| Crystal | Symmetry | Method | Remark | Energy of formation [eV/atom] |
|---|---|---|---|---|
| Ca3Zn3S4Te2 | P3m1 | PET-OMat-S (machine-learned potential) | - | -1.02 |
| V2Mo | #227 | HSE | doubtful: it includes the strain energy of another functional's geometry | -0.02 |